Crystal & Space group & Method & Remark & Result \\
\hline
FrAgF6 & R-3m & r2SCAN & - & electronic band gap at the r2SCAN level without SOC 2.11 eV \\
Th5Ge4As & I4/m & r2SCAN & - & wavelength at the reflectance minimum 600 nm; reflectance at the dip 39 % \\
SrLaMgIn & F-43m & r2SCAN & - & bulk modulus 35 GPa \\
ScPd$_2$ZnGa$_2$ & No. 164 & r2SCAN & metallic, and in good metals electrons carry most of the heat & Pugh's ratio B/G 6.62; speed of sound (longitudinal) 4.11 km/s; transverse sound velocity 1.46 km/s; average elastic wave velocity v$_m$ 1.65 km/s; characteristic Debye temperature Θ 195 K; κ$_{min}$ 0.61 W/m·K \\
Sc$_3$FeAl$_3$Si$_2$ & No. 189 & r2SCAN & - & mean Bader charge on scandium atoms 1.50 e; mean Bader charge on iron atoms -3.09 e; mean Bader charge on aluminum atoms 1.19 e; mean Bader charge on silicon atoms -2.49 e \\
Sc5MgRu6 & Immm & r2SCAN & - & heat of formation -0.4 eV per atom \\
TmMoO4Cl & C2/m & r2SCAN shifted to the HSE06 gap & - & index of refraction along b at a wavelength of 589 nm 1.93; refractive index n for 589 nm light polarised at 3° to the c axis 2.05; RI at 589 nm (almost normal to the bc plane) 2.06 \\
Sm$_5$Nb$_2$O$_{12}$ & No. 12 & r2SCAN & - & m$_h$* along b 3.2 m_0; hole effective mass along [001] 18 m_0 \\